First-principles data

Task: estimate the optB88-vdW result for CoNiSi₄ in R-3m, rhombohedral (+1% [1-100] uniaxial strain, lateral dimensions fixed).
Answer: average DOS within approximately ±0.4 eV of the Fermi level 0.214 states/eV per atom

Q: What does PBEsol give for Mo₆PbS₈ in R-3, rhombohedral (-3% (0001) biaxial strain) (remark: doubtful)?
A: The average DOS within approximately ±0.4 eV of the Fermi level is 0.433 states/eV per atom.

Task: estimate the PBE result for CoIr in P4/nmm, tetragonal (17% unlike-species pairs, P4/nmm ordering).
Answer: average DOS within approximately ±0.4 eV of the Fermi level 1.239 states/eV per atom, DOS spin polarization near EF -33.71 % and largest atomic spin magnetic moment 1.740 μ_B

Q: What does SCAN give for OsC₂ in Pmmn, orthorhombic?
A: The average DOS within approximately ±0.4 eV of the Fermi level is 0.258 states/eV per atom.